Computed values

alpha-GeSe (Pnma) | r2SCAN+D4 | energy of formation: -0.22 eV per atom [observed: formation enthalpy = -50.3 kJ/mol (298.15 K)]
NiAl3 (Cmcm) | DFT-r2SCAN | energy of formation: -0.36 eV per atom [observed: NiAl3 (orthorhombic, Pnma): formation enthalpy = -36 kcal/mol (298 K)]
Hf2Ti5Al13 (P4/mmm) | DFT-r2SCAN | energy of formation: -0.40 eV per atom
ZnLiAsS4 (I-4) | NEVPT2 | energy of Co²⁺'s ⁴T1(F) band: 0.97 eV | energy of Co²⁺'s ⁴T1(P) band: 2.46 eV
Ba9As2Se6 (Cmcm), neutral Se vacancy | DFT-r2SCAN | change of the net moment by a vacancy: 0.00 μB
B6O3N4 (P-62m), (10-12) surface | DFT-r2SCAN | surface energy: 1.51 J/m²
InTeI (Pmn2_1) | an optimally tuned hybrid (PBE-based, with a spin-orbit correction) | theoretical excess of the least direct gap over the band gap, by the optimally tuned hybrid: 0.00 eV
ZnCuAgSiS4 (I-4), (110) surface, slab: large | the study of adsorption in HSE06 (starting from r2SCAN's structures) | adsorption energy of H2O by HSE06: -1.03 eV
Ir17Ru10 (F-43m) | DFT-PBEsol | shear modulus: 245 GPa | Young's modulus: 603 GPa
DyLaGe (I4/mmm) | DFT-r2SCAN | bulk modulus: 58 GPa
SnGa2ZnN4 (I-4) | DFT-r2SCAN | energy of formation: -0.36 eV per atom
Zn3Mg4O7 (P6_3), (10-10) surface | DFT-r2SCAN | surface energy: 1.32 J/m²
Be7Hg32PbSe40 (P-4), spin polarisation off | r2SCAN+rVV10 | density: 7.72 g/cm³ | cohesive energy: 2.36 eV/atom
PbTeI6 (P-31c) | DFT-r2SCAN | shear modulus: 4 GPa | Young's modulus: 10 GPa
V4CoNi3Cu4 (P4mm) | DFT-r2SCAN | volume: 11.6 Å³ per atom
Ac3MnSi5 (Fdd2), neutral Mn vacancy | DFT-r2SCAN | change of the net moment by a vacancy: -4.12 μB
AlZn11Pt4 (C2/m) | DFT-r2SCAN | shear modulus: 62 GPa | Young's modulus: 164 GPa
MoNb7Ti7RhLa8O48 (P1) | r2SCANh | net moment: 0.00 μB per atom
RuBaO3 (Pmn2_1) | r2SCANh | theoretical least direct gap: 1.44 eV | density: 6.47 g/cm³ | energy above competing phases: 18 meV/atom
Nb2TeBr3 (C2/m), (111) surface | r2SCAN+D4 | surface energy: 0.20 J/m²
Co4La3Si2B2Br (Amm2) | DFT-r2SCAN | volume: 17.7 Å³ per atom
Te2SO7 (Pmn2_1), (010) surface | r2SCAN+rVV10 | ionization potential: 8.56 eV
HfNa2Te3 (C2/m) | r2SCAN+rVV10 | density: 5.76 g/cm³ | energy above competing phases: -50 meV/atom | cohesive energy: 3.84 eV/atom
Pt2Ni2H (R-3m) | DFT-r2SCAN | net moment: 0.00 μB per atom